Computed values

Compound; Symmetry; Case; Theory; Remark; ¹⁴N nuclear quadrupole coupling constant [MHz]; Spin density integrated over the atom's Voronoi cell [electrons]
β-N4Si3; P63/m; (V_N–B_Si) defect complex, charge +1, spin 1/2, on the N site with 3 Si at a mean 1.73 Å, about Cs symmetry, nucleus: N with 3 Si at 1.73 to 1.75 Å, 3.36 Å from the atom with the most spin, mean of 2 alike; r2SCAN on HSE06 geometries; this charge is never the stable one; -1.94; 0.024